Compound & Symmetry & Functional & Result \\
\hline
KSrBr$_3$ & R$\bar{3}$, no. 148 & r2SCAN+rVV10 & mean Bader basin volume (K) 22.2 Å³; mean Bader basin volume (Sr) 19.8 Å³; mean Bader basin volume (Br) 46.7 Å³ \\
Y$_3$Mg$_3$PtCuAg & P$\bar{6}$, no. 174 & DFT-r2SCAN & permittivity at 633 nm (ε1) -9.0; permittivity at 633 nm (ε2) 16 \\
AuAl & P21/m & DFT-r2SCAN & states at the Fermi level 0.21 per eV per atom \\
AgCrTe$_4$ & P2/m, no. 10 & r2SCAN+rVV10 & largest spin moment within a sphere 3.10 μB \\